Computed values

Formula, Symmetry, Case, Method, Result
orthorhombic CaNi2AlGa, "F222, No. 22", -, PBEsol, DOS near E_F (about ±0.4 eV) 0.576 states/eV per atom; formation energy referenced to the I4/mmm phases of CaNi2Ga2 and CaNi2Al2 0.438 meV atom⁻¹
orthorhombic W2B3, "Imm2, No. 44", -, r2SCAN, DOS near E_F (about ±0.2 eV) 0.249 states/eV per atom
monoclinic Hf2NbVN4, "Cm, No. 8", -, PET-OMat-S (machine-learned potential), E_form -1.43 eV/atom
tetragonal TiAgAl2, "P4mm, No. 99", -, SG4, DOS near E_F (about ±0.4 eV) 0.524 states/eV per atom
tetragonal TiPtAuCu(100), "I-4m2, No. 119", 7.8 Å slab, PBEsol, DOS near E_F (about ±0.2 eV) 0.943 states/eV per atom
Li4BaBi2, R-3m, "(10-11) surface, 12.4 Å film", HSE06, E_surf 0.41 J/m^2
HfTaNbN3, P3m1, "neutral O interstitial, 48-atom cell", HSE06, DOS near E_F (about ±0.4 eV) 0.214 states/eV per atom
cubic rubidium hexafluorotitanate, "Fm-3m, No. 225", "S dopant on a F site (S_F), 1 out of 24", HSE06, calculated energy of the lowest unoccupied state relative to the highest occupied state 2.351 eV; net magnetic moment of the simulation cell (spin only) 1 μ_B